First-principles data

r²SCAN+rVV10//rev-vdW-DF2 predicts that the reaction O2* → 2 O* on Ru(10-15) precovered with 2.2 tmm per nm² (1.35 nm² cell, tmm: trimethylenemethane) (remark: the same calculation in rev-vdW-DF2 missed its lab check on clean surfaces' barriers; counts from the reactant's rearranged layer; the search may have missed a lower arrangement of the layer; any barrier to entering the layer is left out; no saddle was found on the path) has an energy of the proposed path's top relative to the gas-phase reactant of -2.95 eV.